Q: What does PBE give for Pt2NiCu9 (P4/mmm) (remark: doubtful)?
A: The electronic DOS in a window of about ±0.4 eV centered on the Fermi energy is 0.468 states/eV per atom.

Q: What does SCAN give for SnGeSi (Pmm2) (uniaxial [001] strain of -1.5%)?
A: The electronic DOS in a window of about ±0.4 eV centered on the Fermi energy is 0.077 states/eV per atom, the elastic strain energy is 1.424 meV atom⁻¹ and the uniaxial stress (+ tensile, − compressive) is -1.217 GPa.

Q: What does PBE give for thiospinel NiCo2S4 (uniaxial [110] strain of +0.8%)?
A: The electronic DOS in a window of about ±0.4 eV centered on the Fermi energy is 0.537 states/eV per atom.

Q: What does r²SCAN+rVV10 give for Mo2CoNiP2 (P-62m) (+1% (0001) biaxial strain)?
A: The electronic DOS in a window of about ±0.4 eV centered on the Fermi energy is 0.616 states/eV per atom.

Q: What does PBEsol give for RuZrMo4N6 (P3m1) (uniaxial [1-100] strain of +2%)?
A: The electronic DOS in a window of about ±0.4 eV centered on the Fermi energy is 0.553 states/eV per atom.

Task: estimate the LAK result for Ag3In (Cm).
Answer: electronic DOS in a window of about ±0.4 eV centered on the Fermi energy 0.264 states/eV per atom

Q: What does LDA give for HMnO2 (P21/c) (+3% uniaxial strain along [100])?
A: The electronic DOS in a window of about ±0.4 eV centered on the Fermi energy is 0.433 states/eV per atom, the spin polarisation of the electronic states near the Fermi level is -90.16 %, the largest local spin magnetic moment μ_spin is 1.875 μ_B, the elastic strain energy is 6.410 meV atom⁻¹ and the uniaxial stress (+ tensile, − compressive) is 10.35 GPa.

Task: estimate the vdW-DF2 result for WTiO4 (Pmmm) (-1.5% (100) biaxial strain).
Answer: electronic DOS in a window of about ±0.4 eV centered on the Fermi energy 0.581 states/eV per atom, elastic strain energy 5.091 meV atom⁻¹ and direction-averaged in-plane stress σ_ip (positive for tension) -4.938 GPa